Calculated properties

When monoclinic Nb13CuO33 (C2/m) is calculated with HSE06+SOC, the undoped carriers of each sign (900 K) is 1.2e+15 per cm³.

When orthorhombic PdBa2F6 (Cmce) is calculated with r2SCAN+SOC (remark: The holes are so heavy that they may hop rather than move in bands, which the calculation assumes), the undoped conductivity over relaxation time (900 K) is 5.7e-06 ×10¹⁸ per Ω m s.

We ran r2SCAN meta-GGA on hexagonal PtPd3LaB (P6/mmm) and found that its field gradient Vzz (Pt) is -18.0 ×10²¹ V/m² and its field gradient's asymmetry (Pt) is 0.00.

When hexagonal lanthanum oxysulphide (P-3m1) (r2SCAN-optimized structure) is calculated with G0W0@PBE, the calculated least direct gap is 4.74 eV.